Simulation summary

HfTaSi (I4/mmm), (001) surface, 21.7 Å film
functional: vdW-DF-cx
work function: 3.4 eV

ZnInGa, film with its surfaces parallel to the (001) planes, about 12 Å thick (on the ordered crystal's own axes), with Pb for the outermost Ga
functional: DFT (r2SCAN)
work function: 3.9 eV

Fe6Co (R-3m), (0001) surface, 5.7 Å film
functional: DFT (r2SCAN)
work function: 3.8 eV

VRh3 (Pm-3m, No. 221), (311) surface plane, 6.8 Å film
functional: HSE12s
work function: 4.4 eV